PdCuZn2 (Fm-3m, no. 225); PBEsol (remark: without LO-TO splitting); highest phonon wavenumber at q = 0 (without LO–TO splitting): 203 1/cm
RuGa2 (Fddd, no. 70); LDA (remark: doubtful: the gap is so narrow that the bands may be crossed or inverted); calculated minimum direct energy gap: 0.990 eV
ZrSnPtSe6 (Cm); HSE06+D3(BJ); formation energy per atom: -0.79 eV/atom
ZrCo3B (Pm-3m, no. 221); PBEsol; lowest zone-center optical phonon frequency (negative if imaginary): 125.2 1/cm
CsNa2RhCl6 (R-3, no. 148), pressurized to 6 GPa; HSE06; calculated minimum direct energy gap: 3.768 eV
K3YNb2O8 (P-3m1, no. 164); PBEsol; lowest zone-center optical phonon frequency (negative if imaginary): -30.84 1/cm; average ε∞: 3.269; directionally averaged long-wavelength refractive index: 1.808; ne − no: 0.033
MgScInS4 (Imma, no. 74); PBEsol; formation energy per atom: -1.34 eV/atom
TiTaSi2 (Immm, no. 71); HSE12+SOC; calculated band gap: 0.00 eV
CoAlCu (I4mm, no. 107); PBEsol; lowest zone-center optical phonon frequency (negative if imaginary): 210.4 1/cm
B3AlP3As (Pmm2, no. 25); r²SCAN+D3(BJ)-ATM; cell volume per atom: 14.0 Å³ per atom
ordered Zr0.5Ti2.5GaN (Amm2, no. 38); PBEsol; bulk elastic modulus: 162 GPa
CuHf2As3 (P-4m2, no. 115); PET-OMat-S (machine-learned potential); Hill shear modulus: 32.41 GPa; Young's modulus E in the Hill approximation: 88.43 GPa; elastic stiffness c11: 155.9 GPa; elastic stiffness c12: 93.63 GPa; elastic stiffness c13: 82.05 GPa; elastic stiffness c33: 149.6 GPa
Cs3H2F (Immm, no. 71), +1.5% biaxial strain in (001), no Poisson relaxation; PBEsol (remark: without LO-TO splitting); highest phonon wavenumber at q = 0 (without LO–TO splitting): 597 1/cm
ordered In0.625Al0.375P0.5Sb0.5 (R3m, no. 160), at the lattice parameters of In5Al3As4Sb4; r2SCAN; calculated band gap: 0.00 eV
TaInSe2 (P-6m2, no. 187); PBEsol; calculated band gap: 0.00 eV
Na2AgSb (Cmcm, no. 63); PBEsol; lowest zone-center optical phonon frequency (negative if imaginary): 51.06 1/cm; isotropic average of the lattice thermal conductivity tensor at 300 K: 1.218 W/m-K; average κL at 300 K (isotopically pure): 1.219 W/m-K
TiAg (P4/mmm, no. 123); LDA (remark: without LO-TO splitting); highest phonon wavenumber at q = 0 (without LO–TO splitting): 226 1/cm
NaHO (Cmc21); PBEsol; static dielectric constant: 7.5
Cu3Sb (P63/mmc); AM05 (remark: doubtful: it includes the strain energy of another functional's geometry); formation energy per atom: 0.06 eV/atom; vs lab value: Cu3Sb (phase not stated): formation enthalpy = -2.5 kcal/mol (298 K)
ZrCu2Sn (Fm-3m, no. 225); HSE12 (remark: without LO-TO splitting); highest phonon wavenumber at q = 0 (without LO–TO splitting): 186 1/cm
ordered Sr0.5Ca0.5HfO3 (Imm2, no. 44); PBEsol; hole eff. mass (directional harmonic avg.): 0.773 m0; Hill shear modulus: 70.88 GPa; Young's modulus E in the Hill approximation: 186.2 GPa; Hill-averaged Poisson ratio: 0.314; speed of sound (longitudinal, polycrystalline): 5.961 km s⁻¹
SrLaBiS (R3m); LDA (VWN); calculated band gap: 0.00 eV
Ta2Cu (I4/mcm, no. 140); r2SCAN; ρ0λ along c: 12.73 10⁻¹⁶ Ω m²
Ba2SrCl6 (P-62m, no. 189); PBEsol; static dielectric constant: 10.2